DFT results

DFT (PBEsol) run on amorphous SiO2 surface with 4.1 OH groups per nm², band of the bend of OH bonded to Si (mixed with the Si-O stretch of OH bonded to Si; the 2nd highest in wavenumber of 3 such; one mode per cell) at the reacting site before the step (O)2Hf(NEtMe)2* + H2O → (O)2Hf(NEtMe)(OH)* + HNEtMe (earlier: Hf(NEtMe)4 binds at O-H and loses NEtMe as HNEtMe, then the grafted group loses NEtMe as HNEtMe to another O-H), A_cell = 1.5 nm² (remark: not checked against measurements; one small patch, and a learned potential made the glass) finished: surface-normal component of the infrared intensity per cell = 17 km/mol